With RPBE//rev-vdW-DF2, we obtain for the reaction HF* → F* + H* on Rh(100) an ETS − EIS, with the adsorbed reactant as initial state of 0.63 eV and a transition-state energy relative to the gas-phase reactant of 0.60 eV.
Calculations on a Zr-for-Al substitution adjacent to a Zr-for-Al substitution in wurtzite aluminium nitride [P6₃mc] (charge -1, spin 1/2, about Cs symmetry, nucleus: Zr with 5 N at 2.10 to 2.79 Å, part of the defect, 2.79 Å from the atom with the most spin) with PBEsol on HSE06 geometries (remark: not checked against measurements) yield a CQ(⁹¹Zr) of -25.7 MHz.
With r²SCAN+rVV10, we obtain for a P-stacked heterobilayer of GaSe-structured AlSe over ZrS₂ with the AbC BccB stacking sequence (bottom-up stacking notation, uppercase anions, strained into a commensurate 1×1 cell) (remark: not checked against measurements) a computed energy gap of 0.9 eV.
With r²SCAN+rVV10, we obtain for GeH₄ on amorphous HfO₂ with fluorine at 6.7 per nm² (not dissociated, surface concentration 0.84E14 cm-2) (remark: one small patch, and a learned potential made the glass; the surface is metastable, as it has a lower form) a min. d(H–Hf), adsorbate H to surface Hf of 2.50 angstrom and a largest Ge-H bond length change, adsorbed minus free molecule of 0.020 angstrom.